DFT results

* palladium copper telluride (Pd12Cu6Te) [R-3, rhombohedral]: r²SCAN electrons per atom (filled shells, Pd 4d) 9.4, band centre from the Fermi level (filled shells, Pd 4d) -2.60 eV, electrons per atom (filled shells, Cu 3d) 9.8, band centre from the Fermi level (filled shells, Cu 3d) -2.09 eV, electrons per atom (filled shells, Te 5s) 1.7, band centre from the Fermi level (filled shells, Te 5s) -12.74 eV
* lithium barium hafnium chloride (Li2BaHfCl8) [C2/m, monoclinic]: HSE calculated least direct gap 4.79 eV, calculated band gap with spin-orbit coupling 4.77 eV, calculated least direct gap with spin-orbit coupling 4.77 eV
* Ti3NbO8 [P2/m]: r2SCAN+U bulk modulus 217 GPa
* Y6PtAs2S3 [C2/m, monoclinic]: r²SCAN bulk modulus 84 GPa